Calculated properties

nickelous oxide (R-3m), -2.25% uniaxial strain along [11-20], other dimensions held by hybrid DFT (HSE06) => highest zone-centre vibration of the computed cell 571.8 cm⁻¹, largest spin moment on one atom 1.693 μB, energy relative to the unstrained cell 5.404 meV/atom, uniaxial stress, positive in tension -8.527 GPa; vs experiment: unstrained NiO (rhombohedral, R-3m): ordered moment 2 μB (for Ni, neutron diffraction)
CaInAlCl4F2 (C2) by DFT (r2SCAN) => highest zone-centre vibration of the computed cell 671.5 cm⁻¹, energy of mixing from CaInAlF6 and CaInAlCl6 in the P312 structure -21.64 meV/atom
AgCuIn2Se2S2 (P1) by DFT (LDA) => highest zone-centre vibration of the computed cell 314.3 cm⁻¹
Rh3P3I5Cl (P31m) by r2SCAN+D3(BJ) => highest zone-centre vibration of the computed cell 475.0 cm⁻¹, energy of mixing from RhPCl2 and RhPI2 in the P3m1 structure 12.10 meV/atom
ZnHg3S4 (P-43m) by DFT (PBEsol) => highest zone-centre vibration of the computed cell 291.1 cm⁻¹, energy of mixing from ZnS and HgS in the F-43m structure 12.36 meV/atom
ordered Ba0.5Sr0.5ZrO3 (I-42m) by r2SCAN+D3(BJ)-ATM => highest zone-centre vibration of the computed cell 801.0 cm⁻¹
Al7GaP3As4Sb (Pm) by hybrid DFT (HSE06) => highest zone-centre vibration of the computed cell 436.8 cm⁻¹, energy of mixing from Ga8P3As4Sb and Al8P3As4Sb in the Pm structure 1.853 meV/atom
Cd2PbZnSe4 (I-42m) by hybrid DFT (HSE06) => highest zone-centre vibration of the computed cell 191.9 cm⁻¹